DFT results

Task: estimate the ωB97M-V/C-PCM//B3LYP-D4 result for the aqueous cleavage of the Si-Si bond of Si(SiH3)2(OH)-SiH3 (a cluster model of silicon) by HF with HCl (3 further explicit waters, etchant at 1 mol/L, its parts already together, associative path) (remark: this method missed its lab check).
Answer: ΔG of the reactant complex vs. separated reactants (25 °C) 15.5 kJ mol⁻¹, ΔG‡(TS1) relative to separated reactants (Si–F formation + 2 H transfers, 25 °C) 85.7 kJ mol⁻¹, Gibbs free energy change for forming the intermediate adduct from the separated reactants at 25 °C 78.9 kJ mol⁻¹, ΔG‡ of TS2 for Si–Si scission with 2 H transfers at 25 °C, measured from the separated reactants 129.5 kJ mol⁻¹ and G(product complex) − G(separated reactants) at 25 °C -89.3 kJ mol⁻¹

Q: What does PBE0-D3(BJ)/SMD//B3LYP-D4 give for H2SO4-assisted hydrolysis of the Si–N bond in the silicon nitride cluster model Si(NHSiH3)3-NH2 in aqueous solution (associative route in 1 M pre-associated etchant with 3 extra explicit solvent waters) (remark: this method missed its lab check)?
A: The ΔG of the reactant complex vs. separated reactants (25 °C) is -27.7 kJ mol⁻¹, the Gibbs free energy of the first transition state (Si-O bond formation) relative to the separated reactants at 25 °C is 14.9 kJ mol⁻¹, the ΔG(INT1, adduct) at 25 °C relative to separated reactants is -0.6 kJ mol⁻¹, the G_rel of the 2nd TS (H transfer, 25 °C, reference: reactants at infinite separation) is 6.2 kJ mol⁻¹, the ΔG of the second intermediate vs. separated reactants (adduct, 25 °C) is -2.2 kJ mol⁻¹ and the ΔG(INT3, adduct) vs. separated reactants at 25 °C is -39.6 kJ mol⁻¹.

Q: What does ωB97M-V/C-PCM//B3LYP-D4 give for the Si-O bond-breaking reaction in wet etching of As-doped oxide (modeled as a Si(OH)3-OAs(OH)2 cluster) by aqueous OH⁻ (1 M etchant, 3 more waters treated explicitly, associative channel) (remark: this method missed its lab check)?
A: The ΔG of the reactant complex vs. separated reactants (25 °C) is -33.9 kJ mol⁻¹, the activation free energy ΔG‡ from the isolated reactants to TS1 at 25 °C (H transfer with formation of the Si-O bond) is 8.5 kJ mol⁻¹, the Gibbs free energy change for forming the intermediate adduct from the separated reactants at 25 °C is -7.4 kJ mol⁻¹, the G(TS2) − G(separated reactants) for the Si–O bond-breaking step at 25 °C is 5.6 kJ mol⁻¹ and the G(product complex) − G(separated reactants) at 25 °C is -25.0 kJ mol⁻¹.

Q: What does LC-ωPBE-D3(BJ)/SMD//B3LYP-D4 give for wet-chemical oxidation of the Ge-H bond in GeH(GeH3)2-H (cluster model for Ge) with an aqueous H2O2 solution (single-step oxidation in 1 M etchant, 6 extra water molecules treated explicitly) (remark: this method missed its lab check)?
A: The ΔG of the reactant complex vs. separated reactants (25 °C) is 21.4 kJ mol⁻¹, the Gibbs energy of the transition state relative to the separated reactants (Ge-O forms, H-O forms, Ge-H breaks, O-O breaks and H transfer, 25 °C) is 181.7 kJ/mol and the G(product complex) − G(separated reactants) at 25 °C is -333.2 kJ mol⁻¹.

Q: What does ωB97M-V/C-PCM//B3LYP-D4 give for the aqueous cleavage of the Ge-O bond of Ge(OH)F2-OGe(OH)3 (a cluster model of GeO2) by HCl (3 further explicit waters, etchant at 1 mol/L, its parts already together, associative path) (remark: this method missed its lab check)?
A: The ΔG of the reactant complex vs. separated reactants (25 °C) is 21.7 kJ mol⁻¹, the Gibbs free energy of the first transition state (Ge-Cl bond formation) relative to the separated reactants at 25 °C is 16.6 kJ mol⁻¹, the ΔG(INT1, adduct) at 25 °C relative to separated reactants is -8.5 kJ mol⁻¹, the free energy of the second transition state (Ge–O bond formation and hydrogen transfer) with respect to the isolated reactants at 25 °C is 8.6 kJ mol⁻¹, the ΔG of the second intermediate vs. separated reactants (adduct, 25 °C) is -11.8 kJ mol⁻¹ and the Gibbs free energy change at 25 °C from the separated reactants to the third transition state (2 H transfers) is 2.8 kJ mol⁻¹.

Task: estimate the LC-ωPBE-D3(BJ)/SMD//B3LYP-D4 result for the aqueous cleavage of the Zn-O bond of Zn(OH)(H2O)2-OGa(OH)2(H2O) (a cluster model of an oxide of In, Ga, Zn or Sn, such as IGZO or ITO) by H2O2 (keeping its O-O bond) (3 extra explicit H2O, [etchant] = 1 M, incoming ligand coordinates to the metal first) (remark: this method missed its lab check; includes the metal's uptake of water; the metal may hold too few waters; forms with a further bridge, which can be much lower, were left out).
Answer: ΔG of the reactant complex vs. separated reactants (25 °C) 1.5 kJ mol⁻¹, ΔG‡(TS1) relative to separated reactants (Zn–O formation + 2 H transfers, 25 °C) 16.6 kJ mol⁻¹, Gibbs free energy change from the separated reactants to the bond-intact intermediate bearing a new non-water ligand on the metal center at 25 °C 4.9 kJ mol⁻¹, G(TS2) − G(separated reactants) for the Zn–O bond-breaking step at 25 °C 17.4 kJ mol⁻¹ and G(product complex) − G(separated reactants) at 25 °C 15.7 kJ mol⁻¹

Task: estimate the PBE0-D3(BJ)/SMD//B3LYP-D4 result for Si-H oxidation of Si(OH)2F-H by HO2⁻(aq) (3 extra explicit H2O, [etchant] = 1 M, multistep oxidation pathway) (remark: this method missed its lab check).
Answer: ΔG of the reactant complex vs. separated reactants (25 °C) -28.5 kJ mol⁻¹, Gibbs free energy of the first transition state (Si-O bond formation) relative to the separated reactants at 25 °C 9.2 kJ mol⁻¹, Gibbs free energy change for forming the intermediate adduct from the separated reactants at 25 °C -22.9 kJ mol⁻¹, Gibbs free energy of TS2 (H–O bond formation, Si–H and O–O bond cleavage) relative to the separated reactants at 25 °C 27.7 kJ mol⁻¹ and G(product complex) − G(separated reactants) at 25 °C -464.5 kJ mol⁻¹

Q: What does ωB97M-V/SMD//B3LYP-D4 give for the oxidative attack of aqueous H2O2, together with HCl, on the Ge–Si bond of the SiGe model cluster Ge(SiH3)(OH)2-SiH3 (multi-step oxidation pathway, 3 extra explicit waters, 1 mol L⁻¹ pre-associated etchant) (remark: this method missed its lab check)?
A: The ΔG of the reactant complex vs. separated reactants (25 °C) is 1.0 kJ mol⁻¹, the Gibbs energy of the first transition state relative to the separated reactants (Si-O forms, Ge-Si breaks and 2 H transfers, 25 °C) is 80.5 kJ/mol, the G_rel of the intermediate (bond cleaved without replacement, T = 25 °C, isolated reactants as zero) is -2.0 kJ mol⁻¹, the Gibbs energy of the second transition state relative to the separated reactants (Ge-O forms, O-O breaks and 2 H transfers, 25 °C) is 64.8 kJ/mol and the G(product complex) − G(separated reactants) at 25 °C is -446.7 kJ mol⁻¹.

Task: estimate the ωB97M-V/C-PCM//B3LYP-D4 result for the attack of NH3 on Sn(CH3)(OH)2-OSn(OH)2CH3 (a cluster representing a tin-oxo resist) that breaks the Sn–O bond in water (3 extra explicit H2O, [etchant] = 1 M, incoming ligand coordinates to the metal first) (remark: this method missed its lab check; includes the metal's uptake of water; the metal may hold too few waters; forms with a further bridge, which can be much lower, were left out).
Answer: ΔG of the reactant complex vs. separated reactants (25 °C) -5.2 kJ mol⁻¹, Gibbs free energy of the first transition state (Sn-N bond formation) relative to the separated reactants at 25 °C 9.0 kJ mol⁻¹, G_rel of the 1st intermediate (intact bond, new metal-bound group other than H2O, T = 25 °C, referenced to separated reactants) -22.9 kJ mol⁻¹, relative Gibbs energy of TS2 (2 H transfers, 25 °C, separated reactants = 0) 7.7 kJ mol⁻¹, free energy of intermediate 2, with the bond unbroken and a new non-aqua ligand on the metal centre, relative to the isolated reactants at 25 °C -35.4 kJ mol⁻¹ and G_rel of the 3rd TS (Sn-O bond-breaking step, T = 25 °C, zero at isolated reactants) -10.8 kJ mol⁻¹

Q: What does ωB97M-V/C-PCM//B3LYP-D4 give for the aqueous oxidation of the Si-Si bond of Si(SiH3)(NH2)(OH)-SiH3 (a cluster model of silicon with nitrogen) by peracetic acid (3 extra explicit H2O, [etchant] = 1 M, multistep oxidation pathway) (remark: this method missed its lab check)?
A: The ΔG of the reactant complex vs. separated reactants (25 °C) is 31.8 kJ mol⁻¹, the Gibbs free energy of the first transition state (Si-O bond formation) relative to the separated reactants at 25 °C is 51.4 kJ mol⁻¹, the Gibbs free energy change for forming the intermediate adduct from the separated reactants at 25 °C is -1.2 kJ mol⁻¹, the Gibbs energy of the second transition state relative to the separated reactants (2 Si-O bonds form, Si-Si breaks and O-O breaks, 25 °C) is 33.4 kJ/mol and the G(product complex) − G(separated reactants) at 25 °C is -549.1 kJ mol⁻¹.

Task: estimate the DLPNO-CCSD(T)/CBS//B3LYP-D4 plus ωB97M-V/SMD solvation result for aqueous Ge-Si scission with OH⁻ as the etching species (Ge(OH)3-SiH3 cluster for SiGe) (1 M etchant, 3 more waters treated explicitly, associative channel) (remark: this method missed its lab check).
Answer: ΔG of the reactant complex vs. separated reactants (25 °C) 6.3 kJ mol⁻¹, Gibbs free energy of the first transition state (Ge-O bond formation) relative to the separated reactants at 25 °C 32.3 kJ mol⁻¹, ΔG(INT1, adduct) at 25 °C relative to separated reactants 20.9 kJ mol⁻¹, G(TS2) − G(separated reactants) for the Ge–Si bond-breaking step at 25 °C 84.9 kJ mol⁻¹, G_rel of intermediate 2 after bond scission and attachment of a new group to the center (25 °C, reference: separated reactants) 78.8 kJ mol⁻¹ and relative Gibbs energy of the third transition state (hydrogen transfer, 25 °C, separated reactants = 0) 86.6 kJ mol⁻¹

Q: What does ωB97M-V/C-PCM//B3LYP-D4 give for the aqueous cleavage of the Ge-O bond of GeH3-OH by HF with H3O⁺ (3 further explicit waters, etchant at 1 mol/L, its parts already together, associative path) (remark: this method missed its lab check)?
A: The ΔG of the reactant complex vs. separated reactants (25 °C) is 20.0 kJ mol⁻¹, the Gibbs free energy change for forming the intermediate adduct from the separated reactants at 25 °C is 4.3 kJ mol⁻¹, the G(TS2) − G(separated reactants) for the Ge–O bond-breaking step at 25 °C is 10.9 kJ mol⁻¹ and the G(product complex) − G(separated reactants) at 25 °C is 4.7 kJ mol⁻¹.

Task: estimate the PBE0-D3(BJ)/SMD//B3LYP-D4 result for the aqueous cleavage of the Ge-F bond of [GeF4-F]⁻ by acid hydrolysis with H3O⁺ (3 further explicit waters, etchant at 1 mol/L, associative path) (remark: this method missed its lab check).
Answer: ΔG of the reactant complex vs. separated reactants (25 °C) 22.8 kJ mol⁻¹, Gibbs free energy change for forming the intermediate adduct from the separated reactants at 25 °C 8.5 kJ mol⁻¹, ΔG‡ of TS2 (Ge–F scission with 2 H transfers, 25 °C) measured from the separated reactants 57.0 kJ mol⁻¹ and G(product complex) − G(separated reactants) at 25 °C 20.4 kJ mol⁻¹

Task: estimate the r2SCAN-D4/SMD//B3LYP-D4 result for the aqueous cleavage of the B-O bond of B(OH)2-OSi(OH)3 (a cluster model of borosilicate glass) by two HF (associative route in 1 M pre-associated etchant with 3 extra explicit solvent waters) (remark: this method missed its lab check).
Answer: ΔG of the reactant complex vs. separated reactants (25 °C) 10.9 kJ mol⁻¹, activation free energy ΔG‡ from the isolated reactants to TS1 at 25 °C (H transfer with formation of the B-F bond) 38.5 kJ mol⁻¹, ΔG(INT1, adduct) at 25 °C relative to separated reactants 5.1 kJ mol⁻¹, G_rel of the 2nd TS (H transfer, 25 °C, reference: reactants at infinite separation) 18.6 kJ mol⁻¹, ΔG of the second intermediate vs. separated reactants (adduct, 25 °C) 2.8 kJ mol⁻¹ and ΔG‡(TS3) relative to separated reactants (B–O scission + 3 H transfers, 25 °C) 35.9 kJ mol⁻¹

Task: estimate the PBE0-D3(BJ)/SMD//B3LYP-D4 result for the aqueous cleavage of the Si-N bond of Si(NH2)3-NHSiH3 (a cluster model of silicon nitride) by HF2⁻ (3 further explicit waters, etchant at 1 mol/L, associative path) (remark: this method missed its lab check).
Answer: ΔG of the reactant complex vs. separated reactants (25 °C) 12.8 kJ mol⁻¹, Gibbs free energy of the first transition state (Si-F bond formation) relative to the separated reactants at 25 °C 33.9 kJ mol⁻¹, ΔG(INT1, adduct) at 25 °C relative to separated reactants -21.7 kJ mol⁻¹, ΔG of the second intermediate vs. separated reactants (adduct, 25 °C) 32.4 kJ mol⁻¹, relative Gibbs energy of the third transition state (hydrogen transfer, 25 °C, separated reactants = 0) 35.8 kJ mol⁻¹ and ΔG(INT3, adduct) vs. separated reactants at 25 °C 10.4 kJ mol⁻¹

Task: estimate the LC-ωPBE-D3(BJ)/SMD//B3LYP-D4 result for aqueous Ge–H oxidation of germanium, modeled as a GeH(GeH3)(OH)-H cluster, with peracetic acid as the oxidant (single-step oxidation in 1 M etchant, 3 extra water molecules treated explicitly) (remark: this method missed its lab check).
Answer: ΔG of the reactant complex vs. separated reactants (25 °C) 18.1 kJ mol⁻¹, Gibbs energy of activation Δ‡G from separate reactants (T = 25 °C, making Ge–O and H–O, breaking Ge–H and O–O, transferring 2 H) 143.9 kJ mol⁻¹ and G(product complex) − G(separated reactants) at 25 °C -366.0 kJ mol⁻¹

Q: What does PBE0-D3(BJ)/SMD//B3LYP-D4 give for the Si-N bond-breaking reaction in wet etching of silicon nitride by aqueous HF plus H3O⁺ (cluster model Si(NHSiH3)2(NH2)-NHSiH3) (associative route in 1 M pre-associated etchant with 3 extra explicit solvent waters) (remark: this method missed its lab check)?
A: The ΔG of the reactant complex vs. separated reactants (25 °C) is -29.5 kJ mol⁻¹, the ΔG‡(TS1) relative to separated reactants (Si–F formation + 3 H transfers, 25 °C) is -0.9 kJ mol⁻¹, the ΔG(INT1, adduct) at 25 °C relative to separated reactants is -49.0 kJ mol⁻¹, the ΔG of the second intermediate vs. separated reactants (adduct, 25 °C) is -70.2 kJ mol⁻¹, the G_rel of the 3rd TS (Si-N bond-breaking step, T = 25 °C, zero at isolated reactants) is -37.6 kJ mol⁻¹ and the G(product complex) − G(separated reactants) at 25 °C is -96.3 kJ mol⁻¹.

Q: What does PBE0-D3(BJ)/SMD//B3LYP-D4 give for breaking of the Ge–Si bond in the SiGe model compound Ge(SiH3)(OH)2-SiH3 by the HO2⁻ ion (its O–O bond remaining unbroken) under aqueous conditions (1 M etchant, 3 more waters treated explicitly, associative channel) (remark: this method missed its lab check)?
A: The ΔG of the reactant complex vs. separated reactants (25 °C) is 1.7 kJ mol⁻¹, the Gibbs free energy change for forming the intermediate adduct from the separated reactants at 25 °C is 17.5 kJ mol⁻¹, the ΔG(separated reactants → TS2) for Ge–Si bond cleavage with transfer of hydrogen at 25 °C is 90.8 kJ mol⁻¹ and the G(product complex) − G(separated reactants) at 25 °C is -0.4 kJ mol⁻¹.

Task: estimate the ωB97M-V/SMD//B3LYP-D4 result for H3PO4-promoted Si–N bond cleavage by H2O in aqueous solution at a Si(OH)-NH corner of the silicon nitride model cage Si4(NH)6 (H on the other corners) (1 M etchant, 3 more waters treated explicitly, associative channel) (remark: this method missed its lab check).
Answer: ΔG of the reactant complex vs. separated reactants (25 °C) -11.5 kJ mol⁻¹, Gibbs free energy of the first transition state (Si-O bond formation) relative to the separated reactants at 25 °C 11.6 kJ mol⁻¹, ΔG(INT1, adduct) at 25 °C relative to separated reactants -30.6 kJ mol⁻¹, G_rel of the 2nd TS (H transfer, 25 °C, reference: reactants at infinite separation) -11.0 kJ mol⁻¹, ΔG of the second intermediate vs. separated reactants (adduct, 25 °C) -41.0 kJ mol⁻¹ and ΔG‡ for Si-O bond formation via TS3 measured from the separated reactants at 25 °C 11.2 kJ mol⁻¹

Q: What does ωB97M-V/SMD//B3LYP-D4 give for Si–N bond cleavage by aqueous H2PO4⁻ in the silicon nitride cluster model SiF3-N(SiH3)2 (1 M etchant, 3 more waters treated explicitly, associative channel) (remark: this method missed its lab check)?
A: The ΔG of the reactant complex vs. separated reactants (25 °C) is 27.2 kJ mol⁻¹, the Gibbs free energy of the first transition state (Si-O bond formation) relative to the separated reactants at 25 °C is 34.1 kJ mol⁻¹, the ΔG(INT1, adduct) at 25 °C relative to separated reactants is 33.6 kJ mol⁻¹, the G_rel of the 2nd TS (H transfer, 25 °C, reference: reactants at infinite separation) is 33.9 kJ mol⁻¹, the ΔG of the second intermediate vs. separated reactants (adduct, 25 °C) is -22.5 kJ mol⁻¹ and the ΔG‡ for Si-O bond formation via TS3 measured from the separated reactants at 25 °C is 8.5 kJ mol⁻¹.

Q: What does r2SCAN-D4/SMD//B3LYP-D4 give for NH3-assisted hydrolysis of the Si–N bond in the silicon nitride cluster model Si(NH2)2F-NHSiH3 in aqueous solution (1 M etchant, 3 more waters treated explicitly, associative channel) (remark: this method missed its lab check)?
A: The ΔG of the reactant complex vs. separated reactants (25 °C) is 23.3 kJ mol⁻¹, the activation free energy ΔG‡ from the isolated reactants to TS1 at 25 °C (H transfer with formation of the Si-O bond) is 41.6 kJ mol⁻¹, the ΔG(INT1, adduct) at 25 °C relative to separated reactants is 12.9 kJ mol⁻¹, the ΔG of the second intermediate vs. separated reactants (adduct, 25 °C) is -27.8 kJ mol⁻¹, the ΔG(INT3, adduct) vs. separated reactants at 25 °C is -13.1 kJ mol⁻¹ and the ΔG_TS4 relative to the sum of the isolated reactants (H transfer, T = 25 °C) is 12.8 kJ mol⁻¹.

Task: estimate the PBE0-D3(BJ)/SMD//B3LYP-D4 result for the water-induced splitting of the Si–N linkage of Si(OH)3-NH2 (a molecular model of silicon nitride) in aqueous media (microsolvated by 4 additional waters, in pure water, associative channel) (remark: this method missed its lab check).
Answer: ΔG of the reactant complex vs. separated reactants (25 °C) 4.5 kJ mol⁻¹, activation free energy ΔG‡ from the isolated reactants to TS1 at 25 °C (H transfer with formation of the Si-O bond) 47.7 kJ mol⁻¹, ΔG(INT1, adduct) at 25 °C relative to separated reactants 45.3 kJ mol⁻¹, ΔG of the second intermediate vs. separated reactants (adduct, 25 °C) -4.8 kJ mol⁻¹, G_rel of the 3rd TS (Si-N bond-breaking step, T = 25 °C, zero at isolated reactants) 10.7 kJ mol⁻¹ and G(product complex) − G(separated reactants) at 25 °C -29.7 kJ mol⁻¹

Task: estimate the ωB97M-V/C-PCM//B3LYP-D4 result for the aqueous cleavage of the Ta-O bond of TaO(OH)2-OTaO(OH)2 (a cluster model of Ta2O5) by Cl⁻ (3 further explicit waters, etchant at 1 mol/L, a path on which the metal first binds the new group) (remark: this method missed its lab check; includes the metal's uptake of water; the metal may hold too few waters; forms with a further bridge, which can be much lower, were left out).
Answer: ΔG of the reactant complex vs. separated reactants (25 °C) -117.8 kJ mol⁻¹, Gibbs free energy of the first transition state (Ta-Cl bond formation) relative to the separated reactants at 25 °C -91.2 kJ mol⁻¹, Gibbs free energy change from the separated reactants to the bond-intact intermediate bearing a new non-water ligand on the metal center at 25 °C -107.7 kJ mol⁻¹, G(TS2) − G(separated reactants) for the Ta–O bond-breaking step at 25 °C -51.9 kJ mol⁻¹ and G(product complex) − G(separated reactants) at 25 °C -64.5 kJ mol⁻¹

Q: What does ωB97M-V/C-PCM//B3LYP-D4 give for the aqueous cleavage of the Sn-O bond of Sn(OH)3-OSn(OH)3 (a cluster model of SnO2) by HF2⁻ (3 further explicit waters, etchant at 1 mol/L, a path on which the metal first binds the new group) (remark: this method missed its lab check; includes the metal's uptake of water; the metal may hold too few waters; forms with a further bridge, which can be much lower, were left out)?
A: The ΔG of the reactant complex vs. separated reactants (25 °C) is -61.0 kJ mol⁻¹, the activation free energy ΔG‡ from the isolated reactants to TS1 at 25 °C (H transfer with formation of the Sn-F bond) is -52.9 kJ mol⁻¹, the G_rel of the 1st intermediate (intact bond, new metal-bound group other than H2O, T = 25 °C, referenced to separated reactants) is -102.9 kJ mol⁻¹, the free energy of the second transition state (Sn–F bond formation and hydrogen transfer) with respect to the isolated reactants at 25 °C is -65.9 kJ mol⁻¹, the free energy of intermediate 2, with the bond unbroken and a new non-aqua ligand on the metal centre, relative to the isolated reactants at 25 °C is -143.5 kJ mol⁻¹ and the G_rel of the 3rd TS (Sn-O bond-breaking step, T = 25 °C, zero at isolated reactants) is -89.7 kJ mol⁻¹.

Q: What does ωB97M-V/C-PCM//B3LYP-D4 give for the aqueous-phase oxidation of Ge(OH)2F-SiH3 (a model cluster for SiGe) with H2O2 at the Ge-Si bond (3 extra explicit H2O, [etchant] = 1 M, multistep oxidation pathway) (remark: this method missed its lab check)?
A: The ΔG of the reactant complex vs. separated reactants (25 °C) is 21.1 kJ mol⁻¹, the free energy of INT1 (bond still intact) relative to isolated reactants at 25 °C is 28.9 kJ mol⁻¹, the ΔG(separated reactants → TS2) for Ge–Si bond cleavage with transfer of hydrogen at 25 °C is 41.8 kJ mol⁻¹, the ΔG(INT2) vs. separated reactants (bond broken, site left vacant, 25 °C) is -24.1 kJ mol⁻¹, the Gibbs energy of the third intermediate relative to the separated reactants (with the bond broken and nothing in its place, 25 °C) is -45.8 kJ/mol and the Gibbs energy of the fourth transition state relative to the separated reactants (Ge-O forms, O-O breaks and 3 H transfers, 25 °C) is 51.2 kJ/mol.

Q: What does ωB97M-V/SMD//B3LYP-D4 give for Si-O bond scission in Si(OH)3-OAl(OH)2(H2O) (Al silicate cluster model) by aqueous F⁻ (1 M etchant, 3 more waters treated explicitly, associative channel) (remark: this method missed its lab check; includes the metal's uptake of water; the metal may hold too few waters; forms with a further bridge, which can be much lower, were left out)?
A: The ΔG of the reactant complex vs. separated reactants (25 °C) is -15.9 kJ mol⁻¹, the Gibbs free energy of the first transition state (Si-F bond formation) relative to the separated reactants at 25 °C is 48.0 kJ mol⁻¹, the Gibbs free energy change for forming the intermediate adduct from the separated reactants at 25 °C is 5.6 kJ mol⁻¹, the G(TS2) − G(separated reactants) for the Si–O bond-breaking step at 25 °C is 11.6 kJ mol⁻¹ and the G(product complex) − G(separated reactants) at 25 °C is -10.1 kJ mol⁻¹.

Q: What does ωB97M-V/C-PCM//B3LYP-D4 give for F⁻-induced Si–Ge bond scission in the SiGe model cluster Si(GeH3)F2-GeH3 in water (1 M etchant, 3 more waters treated explicitly, associative channel) (remark: this method missed its lab check)?
A: The ΔG of the reactant complex vs. separated reactants (25 °C) is 29.6 kJ mol⁻¹, the ΔG(INT1, adduct) at 25 °C relative to separated reactants is -16.3 kJ mol⁻¹, the G(TS2) − G(separated reactants) for the Si–Ge bond-breaking step at 25 °C is 24.3 kJ mol⁻¹, the G_rel of intermediate 2 after bond scission and attachment of a new group to the center (25 °C, reference: separated reactants) is 10.3 kJ mol⁻¹, the free energy of the third intermediate, with the bond cleaved and a new group attached to the centre, with respect to the isolated reactants at 25 °C is 2.7 kJ mol⁻¹ and the Gibbs free energy of the fourth transition state (2 H transfers) relative to the separated reactants at 25 °C is 4.6 kJ mol⁻¹.

Task: estimate the PBE0-D3(BJ)/SMD//B3LYP-D4 result for the aqueous oxidation of the Si-Si bond of SiH2(OH)-SiH2BH3⁻ (a cluster model of boron-doped silicon) by HO2⁻ (3 extra explicit H2O, [etchant] = 1 M, multistep oxidation pathway) (remark: this method missed its lab check; continuum solvation is poor at so high a charge).
Answer: ΔG of the reactant complex vs. separated reactants (25 °C) -0.6 kJ mol⁻¹, Gibbs free energy of the first transition state (Si-O bond formation) relative to the separated reactants at 25 °C 36.5 kJ mol⁻¹, Gibbs free energy change for forming the intermediate adduct from the separated reactants at 25 °C 21.0 kJ mol⁻¹, G_rel of TS2 (Si–O formation + Si–Si scission + O–O scission + H transfer, 25 °C, zero at isolated reactants) 43.5 kJ mol⁻¹ and G(product complex) − G(separated reactants) at 25 °C -503.7 kJ mol⁻¹

Q: What does PBE0-D3(BJ)/SMD//B3LYP-D4 give for SiH2(SiH3)-Cl + H2O (aqueous Si-Cl cleavage assisted by HF, cluster model of halogen-etched Si) (1 M etchant, 3 more waters treated explicitly, associative channel) (remark: this method missed its lab check)?
A: The ΔG of the reactant complex vs. separated reactants (25 °C) is 29.3 kJ mol⁻¹, the Gibbs free energy change for forming the intermediate adduct from the separated reactants at 25 °C is 24.3 kJ mol⁻¹, the ΔG(separated reactants → TS2) for Si–Cl bond cleavage with transfer of hydrogen at 25 °C is 28.7 kJ mol⁻¹ and the G(product complex) − G(separated reactants) at 25 °C is 6.9 kJ mol⁻¹.

Task: estimate the ωB97M-V/SMD//B3LYP-D4 result for Sn-O bond scission in Sn(OH)3-OSi(OH)3 (Sn silicate cluster model) by H2O2 in water without O-O bond cleavage (3 extra explicit H2O, [etchant] = 1 M, incoming ligand coordinates to the metal first) (remark: this method missed its lab check; includes the metal's uptake of water; the metal may hold too few waters; forms with a further bridge, which can be much lower, were left out).
Answer: ΔG of the reactant complex vs. separated reactants (25 °C) -40.0 kJ mol⁻¹, Gibbs free energy of the first transition state (Sn-O bond formation) relative to the separated reactants at 25 °C -14.8 kJ mol⁻¹, G_rel of the 1st intermediate (intact bond, new metal-bound group other than H2O, T = 25 °C, referenced to separated reactants) -28.2 kJ mol⁻¹, relative Gibbs energy of TS2 (2 H transfers, 25 °C, separated reactants = 0) 1.1 kJ mol⁻¹, free energy of intermediate 2, with the bond unbroken and a new non-aqua ligand on the metal centre, relative to the isolated reactants at 25 °C -11.4 kJ mol⁻¹ and G_rel of the 3rd TS (Sn-O bond-breaking step, T = 25 °C, zero at isolated reactants) 12.6 kJ mol⁻¹

Task: estimate the DLPNO-CCSD(T)/CBS//B3LYP-D4 plus ωB97M-V/SMD solvation result for SiH(SiH3)2-F + H2O (aqueous Si-F cleavage assisted by HF, cluster model of halogen-etched Si) (explicit solvation by 3 extra waters, 1 molar etchant, direct channel, not via an adduct) (remark: this method missed its lab check).
Answer: ΔG of the reactant complex vs. separated reactants (25 °C) 33.6 kJ mol⁻¹, G_rel of the TS (Si–O formation + Si–F scission + 5 H transfers, 25 °C, zero at isolated reactants) 85.7 kJ mol⁻¹ and G(product complex) − G(separated reactants) at 25 °C 59.4 kJ mol⁻¹

Q: What does ωB97M-V/C-PCM//B3LYP-D4 give for OH⁻-induced Si–C bond scission in SiF3–CH3 (low-k OSG cluster model) in aqueous solution (1 M etchant, 3 more waters treated explicitly, associative channel) (remark: this method missed its lab check)?
A: The ΔG of the reactant complex vs. separated reactants (25 °C) is 40.0 kJ mol⁻¹, the activation free energy ΔG‡ from the isolated reactants to TS1 at 25 °C (H transfer with formation of the Si-O bond) is 39.9 kJ mol⁻¹, the Gibbs free energy change for forming the intermediate adduct from the separated reactants at 25 °C is -49.4 kJ mol⁻¹, the Gibbs energy of the second transition state relative to the separated reactants (Si-O forms, Si-C breaks and H transfer, 25 °C) is 86.2 kJ/mol and the G(product complex) − G(separated reactants) at 25 °C is -156.5 kJ mol⁻¹.